First-principles data

PW91 predicts that a neutral Zr vacancy (V_Zr) in Hf1 O8 Si2 Zr1 (space group I-4) (60-site supercell) has a total spin moment per cell of 4 μB and a maximum spin magnetic moment on a single atom of 0.461 μB.